DFT results

compound & case & theory & result \\
\hline
product complex of the gas-phase silylation InCp + SiH4 → In(SiH3) + CpH & singlet state & ωB97X-D3(BJ) & In-C distance (bond that the reaction breaks) 3.04 Å; In-C Mayer bond order (bond that the reaction breaks) 0.28; H-Si distance (bond that the reaction breaks) 2.73 Å; H-Si Mayer bond order (bond that the reaction breaks) 0.00; In-Si distance (bond that the reaction forms) 2.70 Å; In-Si Mayer bond order (bond that the reaction forms) 0.80 \\
gaseous In(vinyl)⁻ & doublet, anion of: vinylindium & ωB97X-D3(BJ) & In-C distance (center to ligand) 2.271 Å \\
gaseous InMe2(OSiH3)⁻ & doublet, anion of: dimethyl(siloxo)indium & ωB97X-D3(BJ) & In-C distance (center to ligand) 2.216 Å; In-O distance 2.130 Å; C-In-C angle 114 degrees; smallest C-In-O angle 101 degrees; largest C-In-O angle 102 degrees \\
gaseous InMe2(OCH2CF3)⁺ & doublet, cation of: dimethyl(2,2,2-trifluoroethoxo)indium & ωB97X-D3(BJ) & In-C distance (center to ligand) 2.086 Å; In-O distance 2.485 Å; C-In-C angle 169 degrees; smallest C-In-O angle 93 degrees; largest C-In-O angle 98 degrees \\